First-principles data

C16H24F4CuN2 (C2) / optB86b-vdW+U / largest on-site spin moment: 0.758 Bohr magnetons
Bi2O2S (Pnnm) / PBEsol / calculated electronic band gap: 0.76 eV